Computed values

[PBEsol] CaMgHf₂P₄ (#123) (remark: doubtful: it includes the strain energy of another functional's geometry): formation energy = -1.01 eV/atom
[PET-OMAD-S (machine-learned potential)] HfTiTaN₃ (#164): formation energy = -1.66 eV/atom
[LDA] MgCdSeTe (Pmm2): formation energy = -0.70 eV/atom
[PET-OMAD-S (machine-learned potential)] TiNbCN (#160): formation energy = -1.25 eV/atom
[LDA] Sc₂Ge₂Se₅ (#164): formation energy = -1.03 eV/atom
[LDA] GaAl₂BN₄ (#8) (remark: doubtful: it includes the strain energy of another functional's geometry): formation energy = -1.42 eV/atom
[r2SCAN+rVV10] CdSc₂SnO₆ (#164) (remark: doubtful: it includes the strain energy of another functional's geometry): formation energy = -2.62 eV/atom
[revPBE] Ag₂ClBr (#129): formation energy = -0.36 eV/atom